DFT results

| Compound | Space group | Case | Method | Remark | Result |
|---|---|---|---|---|---|
| orthorhombic Ga3AlAs2Bi2 | Cmm2 | - | WC | - | density of states within about 0.2 eV of the Fermi level 0.040 states/eV per atom |
| tetragonal Sc4Zr2Al2ON | I4/mmm | - | PBEsol+SOC | - | density of states within about 0.2 eV of the Fermi level 0.650 states/eV per atom |
| orthorhombic RuCoAl | Cmcm | - | r²SCAN+rVV10 | - | density of states within about 0.2 eV of the Fermi level 0.626 states/eV per atom; spin polarisation near the Fermi level -43.22 %; largest spin moment on one atom 2.093 μB |
| orthorhombic Mn2CoB2 | Cmmm | - | optB88-vdW | - | density of states within about 0.2 eV of the Fermi level 0.703 states/eV per atom; spin polarisation near the Fermi level -30.95 %; largest spin moment on one atom 2.160 μB |
| Nb3Sn | Pm-3n | on the lattice of Mo3Sn | LDA | - | density of states within about 0.2 eV of the Fermi level 1.298 states/eV per atom |
| ZrV3B4 | Pmm2 | - | optB86b-vdW | - | density of states within about 0.2 eV of the Fermi level 0.337 states/eV per atom |
| trigonal Mg3AuCu2 | P-3m1 | - | GGA-PBEsol | - | density of states within about 0.2 eV of the Fermi level 0.295 states/eV per atom; Drude plasma energy (mean over directions) 8.073 eV; Drude plasma energy (in the basal plane) 8.090 eV; Drude plasma energy (along c) 8.038 eV; resistivity times mean free path, ρλ (mean over directions) 8.999 10⁻¹⁶ Ω m²; resistivity times mean free path, ρλ (in the basal plane) 8.996 10⁻¹⁶ Ω m² |
| cubic Pd3Zn | Pm-3m | (001) in-plane biaxial strain of -1.5% | GGA-PBEsol | - | density of states within about 0.2 eV of the Fermi level 1.008 states/eV per atom; mean Fermi velocity 3.629 10⁵ m/s; energy relative to the unstrained cell 2.789 meV/atom; mean in-plane stress, positive in tension -2.087 GPa |
| rhombohedral MgHfAs2 | R-3m | - | r²SCAN | - | density of states within about 0.2 eV of the Fermi level 0.144 states/eV per atom |
| rhombohedral SrIrCuZn | R3m | ε_[1-100] = -1.5%, uniaxial | mBEEF | - | density of states within about 0.2 eV of the Fermi level 0.418 states/eV per atom; mean Fermi velocity 5.010 10⁵ m/s |
| hexagonal LuPtP | P-6m2 | using the YPtP cell parameters | r²SCAN | - | density of states within about 0.2 eV of the Fermi level 0.334 states/eV per atom; mean Fermi velocity 6.404 10⁵ m/s |
| tetragonal AuFeI4 | I-4 | - | GGA-PBEsol | not the ground state | density of states within about 0.2 eV of the Fermi level 0.371 states/eV per atom; spin polarisation near the Fermi level -17.36 %; largest spin moment on one atom 3.465 μB |
| LuHBr | R-3m | - | r²SCAN | - | density of states within about 0.2 eV of the Fermi level 0.120 states/eV per atom |
| Sc2AuIn | P4/mmm | at 1 GPa | SCAN | - | density of states within about 0.2 eV of the Fermi level 0.607 states/eV per atom |
| orthorhombic ZnZr3 | Cmcm | using the MgZr3 cell parameters | r²SCAN | - | density of states within about 0.2 eV of the Fermi level 1.297 states/eV per atom |
| tetragonal indium monobismuthide | P4/nmm | (001) in-plane biaxial strain of +0.8% | r²SCAN-L | doubtful | density of states within about 0.2 eV of the Fermi level 0.312 states/eV per atom |
| tetragonal SrMgPtGe2 | I-4m2 | (001) in-plane biaxial strain of +1.5% | r²SCAN+D3(BJ)-ATM | - | density of states within about 0.2 eV of the Fermi level 0.329 states/eV per atom; energy relative to the unstrained cell 3.901 meV/atom; mean in-plane stress, positive in tension 1.891 GPa |
| HfV2Al4 | I4/mmm | on the lattice of HfV2Ga4 | HSE | - | density of states within about 0.2 eV of the Fermi level 0.315 states/eV per atom |
| orthorhombic Zr3NiO | Cmcm | - | HSE | - | density of states within about 0.2 eV of the Fermi level 0.459 states/eV per atom |
| tetragonal Pd4PtAg4 | I4/mmm | ε_[001] = +2%, uniaxial | GGA-PBEsol | - | density of states within about 0.2 eV of the Fermi level 0.541 states/eV per atom; energy relative to the unstrained cell 1.540 meV/atom; uniaxial stress, positive in tension 1.712 GPa |
| TaV2Ge6 | C222 | - | HSE | - | density of states within about 0.2 eV of the Fermi level 0.360 states/eV per atom |
| Fr2ZnF5 | P4/mmm | +2% uniaxial strain along [110] | TM | doubtful: the average over energy may be far from the value at the Fermi level itself, and can even change the other way | density of states within about 0.2 eV of the Fermi level 0.891 states/eV per atom |
| tetragonal LaAu4Ag2 | I4/mmm | - | r²SCAN | - | density of states within about 0.2 eV of the Fermi level 0.481 states/eV per atom |
| Heusler MnNi2Al | - | - | HISS | - | density of states within about 0.2 eV of the Fermi level 0.104 states/eV per atom; spin polarisation near the Fermi level 94.11 %; largest spin moment on one atom 4.218 μB |
| trigonal LaScPd2Ga2 | P-3m1 | - | GGA-PBEsol | - | density of states within about 0.2 eV of the Fermi level 0.663 states/eV per atom; shear modulus (Hill average) 20.39 GPa; Young's modulus (Hill average) 57.10 GPa; elastic constant C11 182.0 GPa; elastic constant C12 101.3 GPa; elastic constant C13 59.27 GPa |
| Ti3Pd5 | P4/mmm | +3% biaxial strain in the (001) plane | GGA-PBEsol | - | density of states within about 0.2 eV of the Fermi level 0.632 states/eV per atom; energy relative to the unstrained cell 22.91 meV/atom; mean in-plane stress, positive in tension 8.009 GPa |
| tetragonal LaOsSi3 | I4mm | - | optB88-vdW | - | density of states within about 0.2 eV of the Fermi level 0.361 states/eV per atom |
| tetragonal BaMoN2 | P4/nmm | - | WC | - | density of states within about 0.2 eV of the Fermi level 0.931 states/eV per atom |
| orthorhombic V3Cu | Cmmm | using the V3Pd cell parameters | LDA | - | density of states within about 0.2 eV of the Fermi level 1.142 states/eV per atom; mean Fermi velocity 2.584 10⁵ m/s |
| VNiSi | Imma | - | SCAN | - | density of states within about 0.2 eV of the Fermi level 0.723 states/eV per atom |
| Mg4Sc4ZnNi | Cmmm | - | HSE | - | density of states within about 0.2 eV of the Fermi level 0.481 states/eV per atom; shear modulus (Hill average) 34.11 GPa; Young's modulus (Hill average) 85.18 GPa; Poisson's ratio (Hill average) 0.249; longitudinal speed of sound in a polycrystal 5.652 km/s; transverse speed of sound in a polycrystal 3.268 km/s |
| tetragonal PtCu2In | P4/mmm | - | HSEsol | - | density of states within about 0.2 eV of the Fermi level 0.299 states/eV per atom; mean Fermi velocity 9.075 10⁵ m/s |